First-principles data

Pd<sub>3</sub>AgTe (palladium silver telluride) (No. 11) was studied in r2SCAN, where its volume equals 17 A^3/atom.

Within r2SCAN, CaHfO<sub>3</sub> (calcium hafnium oxide) (No. 99) is found to have a volume of 14 A^3/atom.

C<sub>14</sub>H<sub>10</sub>Cl<sub>2</sub>N<sub>2</sub>O (No. 2) was studied in r²SCAN+rVV10, where its volume equals 11 A^3/atom.

K2Li2TiSe4 (I-42m) was studied in r²SCAN+rVV10, where its volume equals 32 A^3/atom.

Cu<sub>5</sub>Cr<sub>2</sub>O<sub>2</sub>(PO<sub>4</sub>)<sub>4</sub> (No. 5) was studied in r²SCAN+U, where its volume equals 11 A^3/atom.

Tl<sub>2</sub>BaCr<sub>2</sub>O<sub>8</sub> (thallium barium chromium oxide) (No. 166) was studied in r2SCAN, where its volume equals 16 A^3/atom.

RbGdSiSe4 (P21) was studied in r²SCAN+rVV10, where its volume equals 29 A^3/atom.

Within r2SCAN, CaLaNi4Ge2 (P-6m2) is found to have a volume of 18 A^3/atom.

Within r2SCAN, intermetallic Sc<sub>3</sub>Zn<sub>11</sub> (No. 71) is found to have a volume of 16 A^3/atom.

Within r²SCAN+rVV10, intermetallic Ba<sub>8</sub>Pd<sub>3</sub>Au (No. 166) is found to have a volume of 45 A^3/atom.

intermetallic MgRuPdSn (No. 216) was studied in r2SCAN, where its volume equals 16 A^3/atom.

Within r2SCAN, CaPb<sub>2</sub>WO<sub>6</sub> (calcium lead tungsten oxide) (No. 14) is found to have a volume of 14 A^3/atom.